First-principles data

| formula | case | method | remark | enthalpy of reaction at 298 K [kJ/mol] |
|---|---|---|---|---|
| gas-phase reaction MoH2Cp2 + SiH(OSiH3)3 → MoH(Si(OSiH3)3)Cp2 + H2 | second reactant: a molecular model of a hydride; surface modeled: silica | PBE0-D3(BJ)//ωB97X-D3(BJ) | not checked against measurements | -52.5 |
| the gas-phase protolysis Sn(CH3)F3 + HF → SnF4 + CH4 | - | PBE0-D3(BJ)//ωB97X-D3(BJ) | - | -11.7 |
| gas-phase reaction between GeCl4 and GeH2 yielding the insertion product GeH2ClGeCl3 | - | PW6B95-D3(BJ)//ωB97X-D3(BJ) | - | -198.9 |
| the gas-phase oxidative addition Ir(CH2CHCH2)(CO)3 + CH4 → IrH(CH2CHCH2)(CH3)(CO)3 | - | PBE0-D3(BJ)//ωB97X-D3(BJ) | the same calculation in ωB97M-V missed its lab check on transition metals' reaction enthalpies | 74.2 |